First-principles data

Q: What does DFT (r2SCAN) give for La2Co2In (Cmmm)?
A: The number of 5s electrons per indium atom in filled states is 1.3, the occupied In 5s band center relative to the Fermi level is -5.32 eV, the number of 5p electrons per indium atom in filled states is 2.1 and the occupied In 5p band center relative to the Fermi level is -1.50 eV.

Q: What does hybrid DFT (HSE06) give for NaScV2O7 (C2)?
A: The calculated E_g is 4.71 eV.

Q: What does DFT (r2SCAN) give for La2RuIrGe4 (Amm2)?
A: The shortest Ru–Ge distance is 2.39 Å, the shortest Ir–Ge distance is 2.41 Å and the shortest La–Ge distance is 3.26 Å.

Task: estimate the DFT (r2SCAN) result for ZrGa3 (Pm-3m).
Answer: absorptive part of the interband relative permittivity at 0.5 eV 51, absorptive part of the interband relative permittivity at 0.75 eV 35, absorptive part of the interband relative permittivity at 1 eV 36, absorptive part of the interband relative permittivity at 1.25 eV 32, absorptive part of the interband relative permittivity at 1.5 eV 21 and absorptive part of the interband relative permittivity at 2 eV 16

Task: estimate the DFT (r2SCAN) result for Mg2PuN3 (Pnma).
Answer: shortest Pu–N distance 2.01 Å and shortest Mg–N distance 2.14 Å

Task: estimate the DFT (r2SCAN) result for Cu2AgAu (Cm).
Answer: electric field gradient V_zz at Ag -1.85 ×10²¹ V/m² and asymmetry parameter of the electric field gradient at Ag 0.30

Task: estimate the DFT (r2SCAN) result for Mg6AgZn2 (P-3m1).
Answer: heat of formation -0.05 eV/atom

Q: What does DFT (r2SCAN) give for GdYO2S (P3m1)?
A: The m*_DOS (electrons) is 1.4 m0, the conduction band effective density of states N_c at 300 K is 4.2e+19 per cm³, the separation between the lowest conduction band and the next one of the same spin is 0.16 eV, the m_h* is 1.2 m0, the hole density-of-states effective mass is 3.0 m0 and the N_V (300 K) is 1.3e+20 per cm³.

Task: estimate the hybrid DFT (HSE06) result for C2H2BrN3Zn (P21/c).
Answer: calculated minimum direct band gap 5.85 eV and calculated electronic band gap E_g with SOC included 5.76 eV

Q: What does r²SCAN+rVV10 shifted to the HSE06 gap give for BSeCl (C2/m)?
A: The long-wavelength limit of the optical refractive index n_∞ is 2.07, the optical permittivity ε_opt is 4.28, the n(589 nm) is 2.22, the optical anisotropy Δn in the long-wavelength limit is 0.603, the optical anisotropy Δn (589 nm) is 0.819 and the constringence is 6.9.

Task: estimate the r²SCAN shifted to the HSE06 gap result for RbKZnPb (Amm2).
Answer: calculated blueshift of the absorption onset from the bandgap 0.38 eV, optical absorption edge at 10 μm⁻¹ (direct transitions only) 1.50 eV, direct optical absorption coefficient α at λ = 589 nm 66 per μm and photovoltaic efficiency limit of a 0.5 μm film from direct optical transitions 8.5 %

Task: estimate the DFT (r2SCAN) result for HfZnGa (P63/mmc).
Answer: number of 4p electrons per gallium atom in filled states 2.9 and occupied Ga 4p band center relative to the Fermi level -3.32 eV

Task: estimate the DFT (r2SCAN) result for magnesium aluminate spinel (Fd-3m).
Answer: average volume of magnesium atoms by Bader partitioning 5.0 Å^3, average volume of aluminum atoms by Bader partitioning 3.2 Å^3 and average volume of oxygen atoms by Bader partitioning 13.7 Å^3

Q: What does r²SCAN+U+rVV10 give for Co3Si2O5(OH)4 (P31m)?
A: The mean Co spin magnetic moment including the spin polarization it induces is 3 Bohr magnetons.

Q: What does DFT (r2SCAN) give for Rb3Pt2O4 (Cmcm)?
A: The energy offset ΔE to the next same-spin valence band is 0.00 eV.

Q: What does r²SCAN+SOC give for hafnium oxide (HfO2) (C2/m)?
A: The VB spin splitting is 0.00 meV, the valence-band linear Rashba/Dresselhaus spin-splitting coefficient is 0.00 eV Å, the conduction-electron spin splitting is 0.00 meV and the linear spin-splitting coefficient of the conduction band is 0.00 eV Å.

Task: estimate the DFT (r2SCAN) result for Mo2MnB2 (P4/mbm).
Answer: Drude plasma frequency 3.23 eV, v_F,rms 3.63 ×10⁵ m/s, ρ_0λ product 19.0 ×10⁻¹⁶ Ω m², minimum plasma frequency 3.10 eV, plasma frequency along the direction where it is highest 3.30 eV and product of resistivity and electron mean free path along the most favourable axis 17.9 ×10⁻¹⁶ Ω m²

Task: estimate the hybrid DFT (HSE06) result for CoGeAs (P21/c).
Answer: max abs(m) in Co atomic spheres 0.77 Bohr magnetons

Q: What does r²SCAN+rVV10 give for Y4IrCl5 (C2/m)?
A: The avg. Bader charge (Y) is 1.78 e, the avg. Bader charge (Ir) is -2.99 e and the avg. Bader charge (Cl) is -0.83 e.

Task: estimate the DFT (r2SCAN) result for half-Heusler titanium nickel tin (F-43m).
Answer: r²SCAN bandgap excluding SOC 0.54 eV

Task: estimate the DFT (r2SCAN) result for La2InSn9 (P4/mmm).
Answer: Drude plasma frequency 4.36 eV, v_F,rms 7.01 ×10⁵ m/s, ρ_0λ product 19.9 ×10⁻¹⁶ Ω m², minimum plasma frequency 4.30 eV, plasma frequency along the direction where it is highest 4.39 eV and product of resistivity and electron mean free path along the most favourable axis 19.6 ×10⁻¹⁶ Ω m²

Q: What does DFT (r2SCAN) give for ZrAuZn11 (C2/m)?
A: The volume-normalized absorption cross section of a small nanosphere in water (400–700 nm) is 10 μm²/μm³ and the volume-normalized absorption cross section of a small nanosphere in water (700–1350 nm) is 4.5 μm²/μm³.

Q: What does DFT (r2SCAN) give for BaCu2SbAs (P4/nmm)?
A: The heat of formation is -0.57 eV/atom.

Q: What does DFT (r2SCAN) give for Y2Rh5Sb2 (P4/mmm)?
A: The absorptive part of the interband relative permittivity at 3 eV is 10 and the absorptive part of the interband relative permittivity at 5 eV is 7.5.

Task: estimate the r²SCAN+rVV10 result for C11H10N2 (P-1).
Answer: average electron effective mass 4.90 m0

Task: estimate the DFT (r2SCAN) result for Ca3Zn4Si2 (C2/m).
Answer: unscreened Drude plasma frequency ħω_p 3.85 eV, lowest principal unscreened plasma frequency 3.16 eV, ħω of the lowest plasmon 13.02 eV, plasmonic figure of merit −ε′/ε″ at 633 nm 0.27, solar absorptance of an opaque sample 45 % and luminous transmittance of a 10 nm thick film 29 %

Q: What does DFT (r2SCAN) give for 119Sn Mössbauer spectroscopy of SrPtZn2Sn (Imm2)?
A: The chemical isomer shift of tin relative to SnO2 or CaSnO3 is 1.85 mm/s, the quadrupolar splitting for Sn is 0.69 mm/s, the electric field gradient V_zz at Sn is -7.71 ×10²¹ V/m² and the asymmetry parameter of the electric field gradient at Sn is 0.68.

Q: What does DFT (r2SCAN) give for NaLiGe4O9 (Pca21)?
A: The elastic constant C11 is 144 GPa, the elastic constant C12 is 63.1 GPa, the elastic constant C13 is 66.1 GPa, the elastic constant C22 is 190 GPa, the elastic constant C23 is 68.4 GPa and the elastic constant C33 is 158 GPa.

Task: estimate the DFT (r2SCAN) result for Li4Lu2O5 (Cmmm).
Answer: volume per atom 11.6 Å3/atom

Q: What does r²SCAN+U give for CsCo2PuCl8 (R32)?
A: The E_VBM − E_VBM(opposite spin) is 0.52 eV and the conduction band edge splitting ΔE_c between spin channels is 1.60 eV.

Task: estimate the DFT (r2SCAN) result for Sc2MnRh5B2 (P4/mbm).
Answer: avg. Bader charge (Sc) 1.65 e, avg. Bader charge (Mn) 0.71 e, avg. Bader charge (Rh) -0.76 e and avg. Bader charge (B) -0.10 e

Task: estimate the r²SCAN+rVV10 result for C10H6ClNO (P21/c).
Answer: number of 2p electrons per carbon atom in filled states 2.7, mean energy of the filled carbon 2p states measured from the valence band edge -4.85 eV, number of 1s electrons per hydrogen atom in filled states 0.7, mean energy of the filled hydrogen 1s states measured from the valence band edge -5.67 eV, number of 2p electrons per oxygen atom in filled states 4.6 and mean energy of the filled oxygen 2p states measured from the valence band edge -3.53 eV